DFT results

A Ga dopant on an Al site (GaAl) (next to 8 Ni) in Ni3CuAl4 (#47) (1 in 16) was studied in r2SCAN, where its substitutional energy equals 0.63 eV.
The (001) surface plane of V2Mo5 (#12) (13.6 Å film) was studied in r2SCAN, where its mean nearest-neighbour distance equals 2.602 Å, its extent of the slab's atomic coordinates along the surface normal equals 12.43 Å and its shortest interatomic distance equals 2.472 Å.
A Si dopant on a Sn site (SiSn) in IrSn (#164) (1 in 18) was studied in HSE06 (remark: doubtful: it includes the strain energy of another functional's geometry), where its substitutional energy equals -0.89 eV.
Ir2ZnGa (#123) was studied in MACE-MPA-0 (machine-learned potential) (remark: without LO-TO splitting), where its maximum zone-center phonon frequency (no LO-TO splitting) equals 227 1/cm.
The (100) surface of ZrTiSn (I4/mmm) (5.9 Å film) was studied in PBEsol (remark: doubtful), where its net magnetic moment μ equals 0.43 μB/atom.
The (11-20) surface of SrZnBiH (P3m1) (11.2 Å film) was studied in PBEsol, where its surface energy γ equals 0.62 J/m^2.
The (101) surface plane of K2SCl4Br2 (#87) (5.7 Å film) was studied in r2SCAN, where its E_vac − E_CBM equals 4.35 eV.
Within HISS+SOC, the (11-20) surface plane of SrZnGa (#194) (9.1 Å film) (remark: doubtful: it includes the strain energy of another functional's geometry) is found to have a surface energy γ of 0.90 J/m^2.
Within LDA, neutral H in an interstitial position (H_i) in FrTl2F7 (#65) (30-atom cell) (remark: doubtful: differences from other cells or methods may come from unequal k-meshes, smearings or other settings) is found to have a maximum site-projected spin moment of 0.326 μ_B.
Within HISS, the (001) surface plane of NbZnGa (#129) (13.6 Å film) is found to have a DOS near E_F (about ±0.2 eV) of 0.342 states/eV per atom.
The (010) surface plane of NbW2Mo (#71) (9.0 Å film) was studied in r2SCAN+SOC, where its surface energy γ equals 3.13 J/m^2.
Nb substituting for Ta (site 2 of 3) in Li2Ta3N5 (C2/m) (8.33% Nb) was studied in PBEsol+DMFT, where its largest lasting magnetic moment of any d shell in the paramagnetic regime equals 0.045 μ_B and its largest instantaneous d-shell moment m_inst equals 1.583 μ_B.
SrCa5Ag6 (#10) was studied in HSE06, where its DOS near E_F (about ±0.4 eV) equals 0.590 states/eV per atom.
ZrCuAl (#189) was studied in PBEsol, where its cell volume per atom equals 16.2 Å3/atom.
Within rev-vdW-DF2, neutral B in an interstitial position (B_i) in BaGe6 (#11) (28-atom cell, Ba-rich) (remark: doubtful: it includes the strain energy of another functional's geometry) is found to have an E_f of 2.16 eV.
The (10-10) surface plane of YRhZn (#189) (12.2 Å film) was studied in r2SCAN+rVV10 (remark: doubtful), where its DOS near E_F (about ±0.2 eV) equals 0.380 states/eV per atom.
The (001) surface plane of Y2Al (#62) (4.7 Å film) was studied in mBEEF (remark: doubtful: it includes the strain energy of another functional's geometry), where its surface energy γ equals 1.19 J/m^2.
Within EV93, the (010) surface plane of HgZn3SSe3 (#8) (8.0 Å film) is found to have a calculated energy gap of 1.80 eV.
Neutral antisite In on the Ga sublattice (InGa) (site 1 of 2) in InCu3Ga4O8 (#25) (32-atom cell, from the pure elements) was studied in r2SCAN+D3(BJ), where its E_f equals 1.50 eV.
TaW3S2Se6 (#25) was studied in r2SCAN, where its DOS near E_F (about ±0.4 eV) equals 0.303 states/eV per atom.
Within SevenNet-0 (machine-learned potential), a Fe dopant on a Pt site (FePt) in MgPt2In (#123) (1 in 16) is found to have a substitutional energy of 1.62 eV.
Within PBEsol, a neutral Na-site vacancy (VNa) (site 2 of 2) in RbNa2AcI6 (#146) (30-atom cell) is found to have a total magnetic moment per cell of 0.955 μ_B and a maximum site-projected spin moment of 0.135 μ_B.
MgCr5Te3Se5 (#8) was studied in r2SCAN, where its average distance from Te to its 4 nearest neighbors equals 2.806 Å and its average distance from Se to its 4 nearest neighbors equals 2.567 Å.
The (110) surface plane of copper sesquioxide (Cu2O3) (#43) (14.9 Å film) was studied in PBEsol, where its E_vac − E_CBM equals 6.88 eV.